Simulation summary

Q: What does r2SCAN on r2SCAN+rVV10 geometries give for one NH3 molecule in amorphous organosilicate dielectric (SiCOH) containing one -CH3 group per silicon atom (simulated as Si22C22O33H66) (remark: not checked against measurements; the glass is a bond-switching model)?
A: The binding energy at the deepest site in the host (free gas as zero, negative if bound, median across 5 cells) is -0.22 eV.